Task: estimate the LAK on r2SCAN geometries result for an O atom (bonded to 2 Ga and 2 Zn; 3.69 Å from the defect) at an O vacancy with one H 3.3 Å away (charge -1; as H on metal; the missing O was bonded to 2 Ga and 1 Zn; the metals nearest to the vacant site are In at 1.5 Å, Ga at 1.8 Å, Zn at 2.1 Å, In at 3.2 Å and Ga at 3.3 Å) in amorphous multicomponent oxide with In, Ga and Zn cations in a mole ratio of 1:2:1 (remark: such values missed their lab check; a learned potential made the glass; metals trap two of the electrons, and in HSE06 such forms are almost never as stable as charge +1; the sign means little, as η is near 1).
Answer: ¹⁷O C_Q 1.96 MHz

Task: estimate the HSE06 result for the Al_Y–Al_Y complex in cubic yttrium oxide (space group No. 206) (charge -1, spin 1/2, on the Y site with 6 O at a mean 2.28 Å and the Y site with 6 O at a mean 2.28 Å, about C1 symmetry, nucleus: O with 4 Y at 2.23 to 2.35 Å, 4.47 Å from the atom with the most spin).
Answer: Fermi contact hyperfine coupling a_iso of ¹⁷O -15.3 MHz, A_dip(¹⁷O) (A∥ = A_iso + 2A_dip) -3.59 MHz, ¹⁷O quadrupolar coupling constant C_Q -1.05 MHz, asymmetry parameter η 0.89, spin-up minus spin-down electron count in the atom's Voronoi cell 0.066 electrons and site-projected net spin of s character (PAW sphere) 0.002 electrons

Task: estimate the G0W0@ωB97X-D3(BJ)//ωB97X-D3(BJ) result for gaseous HfFCl2 (name: dichlorofluorohafnium) (remark: not checked against measurements).
Answer: binding energy of occupied level 1, counted from the highest, with levels of like energy grouped 8.1 eV, binding energy of occupied level 2, counted from the highest, with levels of like energy grouped 12.4 eV, binding energy of occupied level 3, counted from the highest, with levels of like energy grouped 12.6 eV, binding energy of occupied level 4, counted from the highest, with levels of like energy grouped 13.2 eV, binding energy of occupied level 5, counted from the highest, with levels of like energy grouped 13.9 eV and binding energy of occupied level 6, counted from the highest, with levels of like energy grouped 15.5 eV

Q: What does rev-vdW-DF2//r2SCAN+rVV10 give for the reaction O(surface) + H2S(g) → S(surface) + H2O(g) on initially bare α-quartz SiO2(0001), closed by siloxane bridges, after replacing 4.9 O per nm² by S (1.44 nm² cell) (remark: not checked against measurements)?
A: The mean reaction energy between zero coverage and this coverage is 1.16 eV and the mean energy of reaction for raising the coverage from 3.5 per nm² to this value is 1.03 eV.

Q: What does GGA-PBEsol give for fcc Cu symmetric tilt Σ5 (310)/[001] GB with Br solute (areal solute density 1/0.81 nm⁻²) (remark: the same calculation in r2SCAN missed its lab check)?
A: The segregation energy at the preferred site with respect to the substitutional position in bulk Cu (negative = exothermic) is -1.07 eV.

Q: What does r²SCAN give for the point defect Ag_Ge in zinc-blende GeSi (ordered structure, -1 charge state) (remark: rough, as its electronic state depends on the k-points)?
A: The off-centre shift of silver relative to the lattice site is 0.04 Å.

Task: estimate the r²SCAN result for a regular In-O bond in the near-interface region of Al2O3 on the cation-terminated (001) surface of In0.5Ga0.5As (0.5 Å into the amorphous Al2O3 from interface 1, the upper cation-terminated (001) face of In0.5Ga0.5As against Al2O3, total charge 0, reaction: In-O + H2O → In-OH + H-O) (remark: one path at one site in one model; not checked against measurements).
Answer: initial-state energy relative to the isolated neutral site and gas-phase H2O 0.35 eV and transition-state energy, E_TS, with the bare neutral site and H2O in the gas phase as the energy zero 0.82 eV

Task: estimate the RPBE//rev-vdW-DF2 result for the reaction Cu(hfac)(cod)* → Cu(cod)* + hfac* on Al-terminated θ-CuAl2(001) precovered with 3.8 C2H5 per nm² (1.83 nm² cell, cod: 1,5-cyclooctadiene, hfac: hexafluoroacetylacetonate) (remark: the layer rearranges into a higher form than its reference, and a lower one may exist).
Answer: transition-state level on the energy profile, with the gas-phase reactant as zero 1.28 eV

Task: estimate the transition-state theory on PBEsol with r2SCAN+rVV10's prefactor result for a silver adatom on tungsten (100) (remark: the same calculation in r2SCAN+rVV10 missed its lab check on barriers).
Answer: surface-diffusion hop rate per path, second-lowest-barrier direction, 25 °C 3100 s⁻¹, surface-diffusion hop rate per path, second-lowest-barrier direction, 100 °C 170000 s⁻¹, surface-diffusion hop rate per path, second-lowest-barrier direction, 250 °C 1.7e+07 s⁻¹ and surface-diffusion hop rate per path, second-lowest-barrier direction, 400 °C 2.2e+08 s⁻¹

Q: What does r2SCAN+rVV10 give for a short-circuited RuAl(110)/Hf0.5Zr0.5O2(001)/RuAl(110) capacitor with a ferroelectric Pca2_1 film (film 8 cation planes thick, ordered alloy, RuAl (CsCl type) coherently strained to the film, abrupt single-domain model, polarization relative to cubic fluorite, top interface with 1/2 O added per outermost cation, polarized away from the top interface) (remark: not checked against measurements)?
A: The P_⊥ (E = 0, mid-film structure, vs. cubic fluorite) is 54.6 μC/cm2, the displacement field D in the middle of the film is 54.7 μC/cm2, the mid-film ε_⊥ (vs. bulk clamped to the film's in-plane lattice) is -0.1 % and the average out-of-plane polar cation–anion displacement in the bulk is 0.29 Å.

Task: estimate the HSE06 on r2SCAN geometries result for an O atom (bonded to 4 In at 2.06 to 2.22 Å) in non-crystalline In-Ga oxide of metal composition In:Ga = 2:1 (defect-free, melt-quenched sample 4) (remark: such values missed their lab check; a learned potential made the glass).
Answer: ¹⁷O C_Q 2.51 MHz

Q: What does GGA-PBEsol give for grain-boundary diffusion of Ru along the Σ11 (113)[1-10] symmetric tilt boundary of fcc Rh (remark: the same calculation in r2SCAN missed its lab check; not relaxed in its magnetic state)?
A: The excess energy of the Ru_Rh–V_Rh defect complex over the most favorable Ru state there is 1.73 eV.

Q: What does GGA-PBEsol give for the band of the umbrella of SiH3 bonded to Si (one mode per cell) at the reacting site after the step SiH3CH3(g) → SiH3* + CH3* (at the two atoms of one dimer (bare Si and bare Si)) on Si(001)-(2×1):H surface (termination intact outside the sites involved) (2.4 nm² per periodic cell) (remark: the product may have lower forms)?
A: The harmonic frequency is 805 1/cm.

Task: estimate the transition-state theory on RPBE with PBEsol's prefactor result for a single Cu adatom at a triangular-microfacet step edge (B step) on the (0001) face of Zr (remark: the same calculation in r2SCAN+rVV10 missed its lab check on barriers; the program warned about an electronic state; the slab's magnetism may be an artefact; the prefactor is assumed, and may be tenfold off).
Answer: exchange rate per path for step descent at 25 °C 760000 s⁻¹, exchange rate per path for step descent at 100 °C 1.5e+07 s⁻¹, exchange rate per path for step descent at 250 °C 4.2e+08 s⁻¹ and exchange rate per path for step descent at 400 °C 2.7e+09 s⁻¹

Task: estimate the DD-PBE0 result for hydrogen interstitial (H_i) in amorphous In-Sn oxide with In:Sn = 5:1 (Fermi level at the conduction band edge, relative to ½H2) (remark: a learned potential made the glass; the activation energy is too high, to judge by measurements on In-Ga-Zn oxides).
Answer: standard deviation over samples of the lowest formation energy plus long-range migration barrier, charge +1 0.07 eV

Q: What does G0W0@ωB97X-D3(BJ)//ωB97X-D3(BJ) give for gaseous CF3CH=CF2 (name: 1,1,3,3,3-pentafluoropropene) (remark: not checked against measurements)?
A: The binding energy of occupied level 10, counted from the highest, with levels of like energy grouped is 20.3 eV, the binding energy of occupied level 11, counted from the highest, with levels of like energy grouped is 20.8 eV, the binding energy of occupied level 12, counted from the highest, with levels of like energy grouped is 22.5 eV, the binding energy of occupied level 13, counted from the highest, with levels of like energy grouped is 24.1 eV, the binding energy of occupied level 14, counted from the highest, with levels of like energy grouped is 26.9 eV and the binding energy of occupied level 15, counted from the highest, with levels of like energy grouped is 38.4 eV.